Computed values

At the rMS-RPBEl level, NbTaW10 (space group P-1) (remark: doubtful: it includes the strain energy of another functional's geometry) shows a formation energy of -0.06 eV atom⁻¹.

According to BEEF-vdW, CuPdV6 (space group Pm-3) has a formation energy of -0.01 eV atom⁻¹.

According to HSE06, As4Ca2SrTl2 (space group C2/m) has a formation energy of -0.72 eV atom⁻¹.

According to r²SCAN, Pb4S3Te (space group C2/m) has a formation energy of -0.62 eV atom⁻¹.

At the rMS-RPBEl level, NbSi (space group Cmcm) shows a formation energy of -0.56 eV atom⁻¹.

At the LDA level, CuIn4Ni (space group I422) (remark: doubtful: it includes the strain energy of another functional's geometry) shows a formation energy of -0.08 eV atom⁻¹.

According to WC, Cd3HgS4Sn4 (space group Cm) has a formation energy of -0.25 eV atom⁻¹.

At the HSE06 level, AgHg2InSSe3 (space group Cm) shows a formation energy of -0.42 eV atom⁻¹.